Calculated properties

| Compound | Symmetry | Method | Remark | Result |
|---|---|---|---|---|
| LiAgSc2S4 | I-4 | DFT (PBEsol) | - | directionally averaged hole effective mass (harmonic mean) 1.882 m_0; modulus of rigidity (Hill average) 9.58 GPa; E_VRH 26.96 GPa; elastic constant C11 53.78 GPa; elastic constant C12 42.47 GPa |
| Cs2Mg2SnTe4 | C2/m | r2SCAN meta-GGA | - | directionally averaged hole effective mass (harmonic mean) 0.802 m_0 |
| Ca3PbS4 | P4/mmm | r2SCAN meta-GGA | - | directionally averaged hole effective mass (harmonic mean) 0.192 m_0 |
| NaSr2O6I | R-3 | r2SCAN+D4 | doubtful | directionally averaged hole effective mass (harmonic mean) 2.559 m_0 |
| GeZr2O6 | Cm | DFT (PBEsol) | doubtful | directionally averaged hole effective mass (harmonic mean) 2.585 m_0 |
| Pb4CdTe5 | I4/m | HSE06 hybrid DFT | - | directionally averaged hole effective mass (harmonic mean) 0.206 m_0 |
| Cd2Mg3ZnTe6 | P1 | TASK | - | directionally averaged hole effective mass (harmonic mean) 0.400 m_0 |
| PbSbO2F | P2_1/m | DFT-LDA | doubtful | directionally averaged hole effective mass (harmonic mean) 1.618 m_0 |
| CdPb2SeTe2 | I-4m2 | LAK | doubtful | directionally averaged hole effective mass (harmonic mean) 1.225 m_0 |
| Ba3AsBr3 | Pm-3m | r2SCAN+D3(BJ) | - | directionally averaged hole effective mass (harmonic mean) 0.372 m_0 |
| BeZnTe2 | Pmn21 | MS0 | - | directionally averaged hole effective mass (harmonic mean) 0.305 m_0; energy difference ΔE with respect to the P-4m2 phase -4.64 meV atom⁻¹ |
| CaZrH6 | Fm-3m | TASK | - | directionally averaged hole effective mass (harmonic mean) 1.100 m_0 |